Calculated properties

Calculations on gaseous CF3CH=CHF (name: (E)-1,3,3,3-tetrafluoropropene) with G0W0@ωB97X-D3(BJ)//ωB97X-D3(BJ) (remark: not checked against measurements) yield an ionisation energy of occupied level 17, counted from the highest, degenerate levels grouped of 41.1 eV.